Simulation summary

## gas-phase reaction RuHF4 + H2 → RuH2F3 + HF
ωB97X-D3(BJ) results
bond length r(Ru–F) (reactant 1, reacting bond): 1.83 Å
Mayer bond order of the first reactant's reacting ruthenium–fluorine bond: 0.88
q_Hirshfeld(Ru) in the first reactant: 0.88 e
interatomic distance of the second reactant's H–H bond involved in the reaction: 0.76 Å
MBO of the reacting H–H bond in reactant 2: 1.00

## amorphous mixed oxide of indium, gallium and zinc in the atomic proportions 1:1:2, O atom (bonded to 2 In and 2 Zn; 3.64 Å from the defect) at interstitial H (charge -1; as a hydroxyl; nearest metals Zn at 2.4 Å, In at 2.6 Å, In at 2.7 Å, Ga at 2.9 Å and Zn at 2.9 Å)
r²SCAN results
remark: not checked against measurements; a learned potential made the glass; it may ionize in a larger cell; metals trap two of the electrons, and in HSE06 such forms are almost never as stable as charge +1; includes a lasting rearrangement of the glass; without the cell's charged background, about 0.2 eV higher per unit of positive charge; with the core hole its sign may differ
initial-state ΔBE(O 1s) vs. the O mean in the defect-free film: -0.07 eV
O 1s binding energy shift in the initial-state approximation, relative to the same atom without the defect: -0.08 eV

## 4H-SiC, Be_C center, 4H polytype, charge +1, spin 3/2, on the quasi-cubic site of C, about C3v symmetry, nucleus: Be with 4 Si at 2.10 to 2.11 Å, part of the defect and with the most spin
DD-PBE0 on HSE06 geometries results
remark: this charge is never the stable one
A_iso(⁹Be): -6.67 MHz
dipolar hyperfine coupling constant T of ⁹Be (A∥ = a_iso + 2T): -0.08 MHz
quadrupole interaction constant eQV_zz/h for ⁹Be: 0.03 MHz
∫(ρ↑ − ρ↓) dV over the atom's Voronoi cell: 0.954 electrons

## gas-phase dissociative ionization e⁻ + Co(vtms)(CO)2(NO) → Co(vtms)(CO)2 + NO⁺ + 2 e⁻, vtms: vinyltrimethylsilane
ωB97M-V//ωB97X-D3(BJ) results
remark: not checked against measurements; spin-contaminated
reaction threshold energy from thermochemistry at 0 K: 10.44 eV